r2SCAN run on orthorhombic Sr3Au4Ge4 [Immm] finished: density of states at the Fermi level = 0.44 per eV per atom
r2SCAN run on orthorhombic Ag5Au3 [Cmmm] finished: Im ε_inter at ħω = 0.5 eV = 62, Im ε_inter at ħω = 0.75 eV = 19, Im ε_inter at ħω = 1 eV = 13, Im ε_inter at ħω = 1.25 eV = 5.9, Im ε_inter at ħω = 1.5 eV = 3.1, Im ε_inter at ħω = 2 eV = 1.3